alpha-quartz SiO2 (P3221), interstitial Na, charge +1, atom: Si with 4 O at 1.59 to 1.64 Å, 2.9 Å from the defect
functional: r2SCAN meta-GGA
net Bader charge on Si in the ground state: 3.26 e
shift in the QTAIM atomic charge of Si from its value in the defect-free crystal: 0.00 e

Si(100)-(2×1) with every dimer capped by one OH and one H, the OH groups aligned on one side of the row, surface Si atom (bonded to H and 2 Si, and to C of the adsorbate; 1.4 Å below the adsorbate-free surface's top heavy atom) beside reacted acetic acid (inserted into a surface Si-Si bond), coverage 0.85 per nm²
functional: r2SCAN on r2SCAN+rVV10 geometries
remark: other products may be lower
Si Bader charge (ground state): 1.23 e
net Bader charge of the core-ionized silicon atom, core-hole charge included: -0.03 e